Computed values

compound & space group & theory & remark & enthalpy of mixing ΔH$_{mix}$ from the Cmmm end members MgCd$_3$O$_4$ and MgHg$_3$O$_4$ [meV per atom] \\
\hline
ordered Mg$_{0.25}$Cd$_{0.5}$Hg$_{0.25}$O & Cmmm & GGA-PBEsol & doubtful: the cell and its end members may not have kept one structure & -4.216 \\